Computed values

Q: What does r2SCAN meta-GGA give for Co1 Ni1 Pt4 [P4/mmm]?
A: The unit-cell edge length a is 2.728 Å, the c-axis lattice parameter is 11.25 Å, the crystal density is 17.82 g cm⁻³, the avg. NN distance r_NN is 2.613 Å and the min. internuclear distance is 2.596 Å.

Q: What does r2SCAN meta-GGA give for Pt4Cu2Al9 [P-1]?
A: The unit-cell edge length a is 4.203 Å, the b lattice parameter is 6.631 Å and the c-axis lattice parameter is 8.827 Å.

Q: What does r2SCAN meta-GGA give for a Se atom occupying an I lattice site (Se_I) in Cl2 I1 Na1 [P6₃/mmc] (site fraction 1/8)?
A: The unit-cell edge length a is 4.316 Å, the c-axis lattice parameter is 15.59 Å, the mean dopant–neighbour distance over the 2 closest atoms is 2.445 Å and the per-atom volume change ΔV/V_0 is -2.030 %.

Q: What does r2SCAN meta-GGA give for Ag substituting for Ni (site 3 of 3) in Pt6Ni5Si [C2/m] (1 in 15)?
A: The unit-cell edge length a is 3.895 Å, the b lattice parameter is 11.70 Å, the c-axis lattice parameter is 7.051 Å and the mean dopant–neighbour distance over the 12 closest atoms is 2.730 Å.

Q: What does r2SCAN+D3(BJ) give for an I atom occupying a Br lattice site (I_Br) in Au1 Br2 Se6 [P1̄] (site fraction 1/6)?
A: The unit-cell edge length a is 4.334 Å, the b lattice parameter is 7.796 Å, the c-axis lattice parameter is 8.072 Å, the ⟨d_NN⟩ at the dopant site is 2.759 Å and the per-atom volume change ΔV/V_0 is 1.306 %.

Q: What does r2SCAN meta-GGA give for Mg1 Rh2 Si1 [Fm3̄m]?
A: The unit-cell edge length a is 5.952 Å.

Task: estimate the r2SCAN meta-GGA result for Pd1 Ti1 Zr1 [P4/nmm].
Answer: unit-cell edge length a 3.195 Å, c-axis lattice parameter 10.58 Å, crystal density 7.549 g cm⁻³, avg. NN distance r_NN 2.788 Å and min. internuclear distance 2.722 Å

Task: estimate the DFT (PBEsol) result for an Al atom occupying a Ge lattice site (Al_Ge) (site 2 of 3) in Ge4 Ni1 Pt3 Y2 [C222] (site fraction 1/12).
Answer: unit-cell edge length a 5.848 Å, b lattice parameter 5.869 Å, c-axis lattice parameter 10.23 Å, mean dopant–neighbour distance over the 8 closest atoms 2.699 Å and per-atom volume change ΔV/V_0 0.164 %

Task: estimate the r2SCAN meta-GGA result for a Ga atom occupying a Ge lattice site (Ga_Ge) (site 1 of 2) in ordered Ge₁.₅Si₁.₅N₄ [P3] (site fraction 1/6).
Answer: unit-cell edge length a 7.992 Å, c-axis lattice parameter 5.828 Å, mean dopant–neighbour distance over the 4 closest atoms 1.898 Å and per-atom volume change ΔV/V_0 0.953 %

Task: estimate the r2SCAN meta-GGA result for D022 WNi₃.
Answer: unit-cell edge length a 3.549 Å, c-axis lattice parameter 7.360 Å, crystal density 12.89 g cm⁻³, avg. NN distance r_NN 2.509 Å and min. internuclear distance 2.509 Å

Q: What does r2SCAN meta-GGA give for an Y atom occupying a Sc lattice site (Y_Sc) in Hf1 Pd6 Sc1 [P6₃/mmc] (site fraction 1/4)?
A: The unit-cell edge length a is 5.642 Å, the c-axis lattice parameter is 9.246 Å, the mean dopant–neighbour distance over the 12 closest atoms is 2.858 Å and the per-atom volume change ΔV/V_0 is 1.101 %.

Q: What does HSE06 hybrid DFT give for a H atom occupying an O lattice site (H_O) (2-fold site) in F1 In1 O3 Se1 [P2₁/m] (site fraction 1/12)?
A: The unit-cell edge length a is 4.259 Å, the b lattice parameter is 6.903 Å, the c-axis lattice parameter is 6.325 Å, the ⟨d_NN⟩ at the dopant site is 1.728 Å and the per-atom volume change ΔV/V_0 is 2.156 %.

Q: What does r2SCAN meta-GGA give for Ni7 W1 [P6̄m2]?
A: The unit-cell edge length a is 5.007 Å and the c-axis lattice parameter is 4.064 Å.

Task: estimate the r2SCAN meta-GGA result for a Si atom occupying an In lattice site (Si_In) in ordered PdIn₀.₅Ga₀.₅ [P4/mmm] (site fraction 1/8).
Answer: unit-cell edge length a 3.086 Å, c-axis lattice parameter 6.657 Å, mean dopant–neighbour distance over the 14 closest atoms 2.950 Å and per-atom volume change ΔV/V_0 -0.934 %

Q: What does r2SCAN meta-GGA give for Ge1 Pd1 Zr1 [Cmc2₁]?
A: The unit-cell edge length a is 4.290 Å, the b lattice parameter is 7.427 Å, the c-axis lattice parameter is 6.689 Å, the crystal density is 8.424 g cm⁻³, the avg. NN distance r_NN is 2.625 Å and the Zr–neighbour distance averaged over the 14 closest atoms is 3.052 Å.

Q: What does r2SCAN+rVV10 give for a W atom occupying a Pt lattice site (W_Pt) (next to 3 Pt and 3 Te) in Pt2 Te3 [C2/m] (site fraction 1/12)?
A: The unit-cell edge length a is 6.970 Å, the b lattice parameter is 4.023 Å, the c-axis lattice parameter is 17.43 Å, the mean dopant–neighbour distance over the 6 closest atoms is 2.663 Å and the per-atom volume change ΔV/V_0 is 0.827 %.